{"formula": "perovskite modification of CaHfO₃", "case": "pseudomorphic (001) layer, in-plane strain εxx = εyy = +3%, P21/m, pseudocubic axes b ≥ a, one domain, constant-strain conditions at 0 K", "xc": "DFT (LDA)", "remark": "not checked against measurements", "average static dielectric constant": 62.9, "static dielectric constant perpendicular to the film": 21.7, "static relative permittivity along the a axis": 43.0, "b-axis static k value": 124, "static εr along c": 21.6}